Calculated properties

Q: What does DFT-PBEsol give for tetragonal intermetallic MnPdNiGa (I-4m2, #119)?
A: The cell volume per atom is 12.9 A^3/atom.

Task: estimate the PET-MAD-S 1.6 (machine-learned potential) result for orthorhombic AlIn4P3Sb2 (Imm2, #44).
Answer: cell volume per atom 28.0 A^3/atom

Task: estimate the DFT-PBEsol result for Ag12CuAu (Cmmm).
Answer: cell volume per atom 16.3 A^3/atom

Task: estimate the DFT-PBEsol result for W6Mo3Cr3C7N5 (P1).
Answer: cell volume per atom 9.6 A^3/atom

Task: estimate the DFT-r2SCAN result for monoclinic Pb3SnCa2Sr2Te8 (C2/m, #12).
Answer: cell volume per atom 35.0 A^3/atom

Task: estimate the DFT-HSE06 result for cubic AgScKFrCl6 (F-43m, #216).
Answer: cell volume per atom 28.9 A^3/atom

Task: estimate the DFT-r2SCAN result for monoclinic intermetallic SrCa3Au2Zn6 (Pm, #6).
Answer: cell volume per atom 21.6 A^3/atom

Task: estimate the r2SCANh result for rhombohedral Sr2In3GaO8 (strontium indium gallium oxide) (R-3m, #166).
Answer: cell volume per atom 14.3 A^3/atom